Compound & Symmetry & Theory & Remark & Result \\
\hline
Ca4As2ClI & R-3m & r²SCAN & - & lowest q = 0 optical phonon frequency ν$_{opt}$ (minus sign if imaginary) 42.87 cm-1; one-third of the trace of the high-frequency dielectric tensor 5.395; long-wavelength index of refraction (isotropic average) 2.323; birefringence n$_{∥}$ − n$_{⊥}$ relative to the optic axis -0.167 \\
TaPtNi2 & I4/mmm & HSE & without LO-TO splitting & highest Γ-point phonon frequency 225 cm-1 \\
SrLaZn$_{2}$Sb$_{2}$ & P-3m1 & OFR2 & - & calculated band gap 0.00 eV \\
K$_{3}$LuNb$_{2}$O$_{8}$ & P-3m1 & DD-r2SCANH & - & calculated band gap 7.78 eV \\